DFT results

According to DFT (r2SCAN), tin-119 Mössbauer spectra of Ca<sub>5</sub>TiSn<sub>4</sub>(BO<sub>3</sub>)<sub>10</sub> [#2] has a ⟨δ⟩ relative to CaSnO<sub>3</sub> or SnO<sub>2</sub> of -0.03 mm/s.